## orthorhombic K2CuSnCl5 (Cmc2_1)
r2SCAN+rVV10 results
shortest Cu–Cl distance: 2.24 angstrom
shortest Sn–Cl distance: 2.60 angstrom
shortest K–Cl distance: 3.06 angstrom

## CuSn2Sb3 (Cc)
HSE06 results
theoretical electronic band gap Eg with SOC included: 0.00 eV

## monoclinic Sc3Ir7P4 (C2/m)
r²SCAN results
E_form: -1.01 eV per atom

## trigonal Mg6IrAg2 (P-3m1)
r²SCAN results
Drude plasma energy ħΩ_p: 6.03 eV
root-mean-square Fermi velocity: 8.52 ×10⁵ m/s
λ × ρ0: 11.9 ×10⁻¹⁶ Ω m²
lowest plasma frequency ωp: 5.74 eV
largest principal value of ωp: 6.16 eV
ρλ along the most favorable axis: 11.5 ×10⁻¹⁶ Ω m²